First-principles data

## face-centered cubic Gd
r²SCAN results
plasma energy ħω_p: 2.80 eV
r.m.s. Fermi speed: 3.34 ×10⁵ m/s
ρ0λ product: 22.4 ×10⁻¹⁶ Ω m²

## Ag9In2Sn in P4/mmm
r²SCAN results
plasma energy ħω_p: 7.39 eV
r.m.s. Fermi speed: 11.6 ×10⁵ m/s
ρ0λ product: 10.9 ×10⁻¹⁶ Ω m²
smallest intraband plasma frequency: 7.13 eV
max. plasma freq.: 7.52 eV
ρ0λ along the best axis: 10.4 ×10⁻¹⁶ Ω m²

## Ag₂Mg₅Sr in Immm
r²SCAN results
plasma energy ħω_p: 5.79 eV
r.m.s. Fermi speed: 8.12 ×10⁵ m/s
ρ0λ product: 12.6 ×10⁻¹⁶ Ω m²
smallest intraband plasma frequency: 5.49 eV
max. plasma freq.: 6.23 eV
ρ0λ along the best axis: 11.1 ×10⁻¹⁶ Ω m²

## SnPd₈Te₂ in C2/m
r²SCAN results
plasma energy ħω_p: 3.67 eV
r.m.s. Fermi speed: 4.98 ×10⁵ m/s
ρ0λ product: 19.8 ×10⁻¹⁶ Ω m²
smallest intraband plasma frequency: 2.88 eV
max. plasma freq.: 4.36 eV
ρ0λ along the best axis: 14.8 ×10⁻¹⁶ Ω m²

## InPd₂Sr₂ in Immm
r²SCAN results
plasma energy ħω_p: 4.05 eV
r.m.s. Fermi speed: 6.07 ×10⁵ m/s
ρ0λ product: 19.9 ×10⁻¹⁶ Ω m²
smallest intraband plasma frequency: 2.63 eV
max. plasma freq.: 5.39 eV
ρ0λ along the best axis: 12.7 ×10⁻¹⁶ Ω m²

## RhBa₂N in P4/mmm
r2SCAN+rVV10 results
plasma energy ħω_p: 3.47 eV
r.m.s. Fermi speed: 4.85 ×10⁵ m/s
ρ0λ product: 21.0 ×10⁻¹⁶ Ω m²
smallest intraband plasma frequency: 1.99 eV
max. plasma freq.: 5.31 eV
ρ0λ along the best axis: 9.87 ×10⁻¹⁶ Ω m²

## Au₁₂AgPd₅ in C2/m
r²SCAN results
plasma energy ħω_p: 6.72 eV
r.m.s. Fermi speed: 9.82 ×10⁵ m/s
ρ0λ product: 11.0 ×10⁻¹⁶ Ω m²
smallest intraband plasma frequency: 6.49 eV
max. plasma freq.: 6.87 eV
ρ0λ along the best axis: 10.7 ×10⁻¹⁶ Ω m²

## Ni₁₉Si₁₂ in C2
r²SCAN results
plasma energy ħω_p: 2.92 eV
r.m.s. Fermi speed: 2.74 ×10⁵ m/s
ρ0λ product: 17.6 ×10⁻¹⁶ Ω m²
smallest intraband plasma frequency: 2.52 eV
max. plasma freq.: 3.14 eV
ρ0λ along the best axis: 16.0 ×10⁻¹⁶ Ω m²

## Ga₂Pd₈Hf in C2/m
r²SCAN results
plasma energy ħω_p: 3.87 eV
r.m.s. Fermi speed: 4.56 ×10⁵ m/s
ρ0λ product: 16.2 ×10⁻¹⁶ Ω m²
smallest intraband plasma frequency: 3.44 eV
max. plasma freq.: 4.22 eV
ρ0λ along the best axis: 13.7 ×10⁻¹⁶ Ω m²

## MoCrMn4 in F-43m
r²SCAN results
plasma energy ħω_p: 1.71 eV
r.m.s. Fermi speed: 1.53 ×10⁵ m/s
ρ0λ product: 27.4 ×10⁻¹⁶ Ω m²

## CsK3Na8 in P3m1
r²SCAN results
plasma energy ħω_p: 3.35 eV
r.m.s. Fermi speed: 6.23 ×10⁵ m/s
ρ0λ product: 28.3 ×10⁻¹⁶ Ω m²
smallest intraband plasma frequency: 3.03 eV
max. plasma freq.: 3.50 eV
ρ0λ along the best axis: 26.3 ×10⁻¹⁶ Ω m²

## SnAu₃Mg₂ in P4/mmm
r²SCAN results
plasma energy ħω_p: 6.01 eV
r.m.s. Fermi speed: 10.7 ×10⁵ m/s
ρ0λ product: 15.5 ×10⁻¹⁶ Ω m²
smallest intraband plasma frequency: 5.24 eV
max. plasma freq.: 6.35 eV
ρ0λ along the best axis: 14.2 ×10⁻¹⁶ Ω m²

## CoZr₂Ge₂ in C2/m
r²SCAN results
plasma energy ħω_p: 1.53 eV
r.m.s. Fermi speed: 2.15 ×10⁵ m/s
ρ0λ product: 48.7 ×10⁻¹⁶ Ω m²
smallest intraband plasma frequency: 1.39 eV
max. plasma freq.: 1.73 eV
ρ0λ along the best axis: 41.3 ×10⁻¹⁶ Ω m²

## YC₂O₆ in I4̄2d
r²SCAN results
plasma energy ħω_p: 0.51 eV
r.m.s. Fermi speed: 0.44 ×10⁵ m/s
ρ0λ product: 92.3 ×10⁻¹⁶ Ω m²
smallest intraband plasma frequency: 0.39 eV
max. plasma freq.: 0.70 eV
ρ0λ along the best axis: 53.8 ×10⁻¹⁶ Ω m²

## BaCuSi2 in Pmmn
r²SCAN results
plasma energy ħω_p: 3.66 eV
r.m.s. Fermi speed: 6.02 ×10⁵ m/s
ρ0λ product: 23.8 ×10⁻¹⁶ Ω m²
smallest intraband plasma frequency: 0.87 eV
max. plasma freq.: 4.51 eV
ρ0λ along the best axis: 16.0 ×10⁻¹⁶ Ω m²

## Co₃MnTi₂ in P3̄m1
r²SCAN results
plasma energy ħω_p: 2.83 eV
r.m.s. Fermi speed: 3.49 ×10⁵ m/s
ρ0λ product: 22.7 ×10⁻¹⁶ Ω m²
smallest intraband plasma frequency: 2.55 eV
max. plasma freq.: 2.96 eV
ρ0λ along the best axis: 21.0 ×10⁻¹⁶ Ω m²